Simulation summary

We ran ωB97X-D3(BJ) on gaseous MoSF⁺ (triplet, cation of: fluorosulfidomolybdenum) and found that its R_Mo–S is 2.026 Å, its R_Mo–F is 1.814 Å and its θ_F-Mo-S is 115 degrees.
When gaseous MoS3 (name: molybdenum trisulfide) is calculated with ωB97X-D3(BJ), the centre-to-ligand Mo–S distance is 2.090 Å and the S–Mo–S valence angle is 109 degrees.